Simulation summary

Zr3Bi2Sb (Cmcm) / PET-OMAD-S (machine-learned potential) / incompressibility: 93 GPa
Mn4AuC2As (P-6m2) / r²SCAN / incompressibility: 139 GPa
Y4Pt4Ga (C2/m) / SevenNet-0 (machine-learned potential) / incompressibility: 104 GPa
Ti2Ir3Ru3 (P-3m1) / MACE-MPA-0 (machine-learned potential) / incompressibility: 265 GPa
Ti8Fe6IrRh (I4/mmm) / PET-OMat-S (machine-learned potential) / incompressibility: 181 GPa
La3GeN (Pm-3m) / PET-OMat-S (machine-learned potential) / incompressibility: 71 GPa
Gd3TiO (P-4m2), at the lattice parameters of Gd3ZrO / r²SCAN (remark: doubtful) / incompressibility: 62 GPa
ZnPbO3 (R32) / PBEsol / incompressibility: 145 GPa